Simulation summary

Mg3N2 (space group R-3c), (11-20) surface, 10.8 Å film by BEEF-vdW => ionization potential 3.20 eV
KGeH3 (space group P21/m) by HSE => lattice constant a 4.826 Å, lattice constant b 5.452 Å, lattice constant c 6.997 Å, density 2.200 g/cm³, mean distance to the nearest neighbour 1.859 Å, β of the conventional cell 109.7 °
ordered Mg₀.₈Cd₀.₂Te (space group R3m), neutral tellurium vacancy defect (VTe) (site 1 of 5), supercell of 30 atoms by r²SCAN => theoretical widest gap near the Fermi level 1.773 eV, theoretical gap between filled and empty levels 1.773 eV
Nb₃Au₂ (space group I4/mmm), ruthenium substitutional on niobium (RuNb) (next to 2 Au and 12 Nb), 1 in every 15 substituted by HSE => density of states within about 0.4 eV of the Fermi level 0.475 states/eV per atom